First-principles data

- NaSrBi (F-43m): DFT (PBEsol) (remark: doubtful) static dielectric constant κ 11.3
- Cs4Pt2S2TeSe (Cm): DFT (LDA) (remark: doubtful) static dielectric constant κ 10.2
- KHI2 (I4/mcm), +3% biaxial strain in the (001) plane, other dimensions held: DFT (r2SCAN) static dielectric constant κ 12.1
- GaAlP2 (Pmn2_1): DFT (r2SCAN) static dielectric constant κ 10.1